DFT results

A free-standing 2D crystal of rhombohedral ordered In0.875Ga0.125Se [R3m, #160] (N = 2 layers) was studied in r2SCAN+rVV10 (remark: doubtful), where its E_vac − E_CBM equals 4.47 eV. Within r2SCAN+rVV10, a (1 1 0)-oriented surface of orthorhombic LiSb3O4Cl2 [Amm2, #38] (7.5 Å thin film) is found to have an E_vac − E_CBM of 3.16 eV. The (10-10) surface of wurtzite LiBr [P63mc] (10.7 Å film) was studied in HSE06, where its E_vac − E_CBM equals 1.84 eV. Within r2SCAN, a (0 0 1)-oriented surface of monoclinic AgSbS2 [P2/c, #13] (5.4 Å thin film) is found to have an E_vac − E_CBM of 4.15 eV. Within PBEsol, a (0 1 0)-oriented surface of orthorhombic ordered SnS0.5Te0.5 [Pmc2_1, #26] (9.2 Å thin film) is found to have an E_vac − E_CBM of 4.30 eV. A free-standing 2D crystal of monoclinic ZrTi2Se6 [C2/m, #12] (1-layer) was studied in r2SCAN+D3(BJ)-ATM, where its E_vac − E_CBM equals 5.41 eV. Within vdW-DF, the (010) surface of LaInPo2 [Amm2] (8.9 Å film) is found to have an E_vac − E_CBM of 3.67 eV. Within r2SCAN, a (0 0 1)-oriented surface of NaInSi2O6 clinopyroxene (10.3 Å thin film) is found to have an E_vac − E_CBM of 4.18 eV. A free-standing 2D crystal of trigonal TiSnPtSe6 [P312, #149] (1-layer) was studied in r2SCAN, where its E_vac − E_CBM equals 5.37 eV. Within HSE12, a slab cut parallel to the (110) plane of KNa2P (~8 Å thick, indexed on the ordered crystal's axes) is found to have an E_vac − E_CBM of 2.53 eV. Within HSE06, the (110) surface of Rb2TeSe2 [Cmc21] (19.0 Å film) is found to have an E_vac − E_CBM of 2.66 eV. Within r2SCAN+D4+SOC, the (001) surface of RbKS [Pnma] (9.4 Å film) is found to have an E_vac − E_CBM of 0.79 eV. Within HSE06, a (1 0 0)-oriented surface of tetragonal AgCuHgSiS4 [I-4, #82] (5.5 Å thin film) is found to have an E_vac − E_CBM of 4.45 eV. Within LDA, a (0 1 0)-oriented surface of orthorhombic YMoN3 [Pmc2_1, #26] (11.8 Å thin film) is found to have an E_vac − E_CBM of 4.16 eV. Within HISS, a free-standing 2D crystal of monoclinic ordered W0.5Mo0.5STe [P2/m, #10] (N = 2 layers) is found to have an E_vac − E_CBM of 4.88 eV. Within r2SCAN+rVV10, a free-standing 2D crystal of trigonal HfSeTe [P-3m1, #164] (1-layer) is found to have an E_vac − E_CBM of 4.75 eV. The (11-20) surface of Hg2Zn3Te5 [R3m] (6.6 Å film) was studied in HSE06, where its E_vac − E_CBM equals 3.61 eV. Within HSE06, a (0 0 1)-oriented surface of anticotunnite Li2O (5.8 Å thin film) is found to have an E_vac − E_CBM of 0.89 eV. The (11-20) surface of LiErS2 [R-3m] (3.9 Å film) was studied in HSE06 (remark: doubtful: this k-mesh is coarse for a metal), where its E_vac − E_CBM equals 2.14 eV. A neutral selenium-on-gallium antisite (SeGa) (next to 1 Ga, 1 S and 2 Se) in a sheet of ordered GaSe0.5S0.5 (32-atom simulation cell) was studied in PBEsol+D3 (remark: doubtful), where its E_vac − E_CBM equals 5.01 eV. A (1 0 0)-oriented surface of tetragonal ordered Cs0.2Rb0.8Br [I4/mmm, #139] (9.8 Å thin film) was studied in HSE06, where its E_vac − E_CBM equals 1.38 eV. The (010) surface of Sr2ZnGeN [P21/m] (3.8 Å film) was studied in HISS, where its E_vac − E_CBM equals 1.67 eV. A (1 0 0)-oriented surface of orthorhombic In3P2As [Pmn2_1, #31] (8.4 Å thin film) was studied in PBEsol, where its E_vac − E_CBM equals 4.00 eV. Within r2SCAN, a (1 0 0)-oriented surface of triclinic RaI4 [P-1, #2] (11.6 Å thin film) is found to have an E_vac − E_CBM of 4.04 eV.